At the DFT-HSE06 level, Cu at an interstitial site (Cu_i) in glassy TeO2 (average over sites) (remark: this method missed its lab check; a learned potential made the glass; only 1 of 6 sites gave a value) shows a vertical (Franck–Condon) +3 → +2 transition level above the VBM of 2.35 eV and a vertical charge transition level below the CBM, charge +3 to +2 of 1.53 eV.

At the DFT-HSE06 level, a Na-on-Zn substitution (Na_Zn) in glassy InGaZnO4 (remark: this method missed its lab check; a learned potential made the glass) shows a site-to-site standard deviation of the vertical transition level (0 → -1) relative to the valence band maximum of 0.10 eV.

According to r2SCAN+rVV10, glassy Sn-Al-O (cation ratio Sn:Al = 73:27) (remark: a learned potential made the glass; this method failed its lab check; its conductivities tend to be low) has an Allen-Feldman thermal conductivity at 300 K of 0.860 W/m-K and a 300 K thermal diffusivity of 0.346 mm²/s.

At the r2SCAN+rVV10 level, glassy Sn-Mg-Si-O (cation ratio Sn:Mg:Si = 66:25:9) (remark: a learned potential made the glass) shows a mean Born charge of Mg of 2.16 e, a mean Born charge of O of -1.99 e, a mean Born charge of Si of 3.34 e and a mean Born charge of Sn of 4.00 e.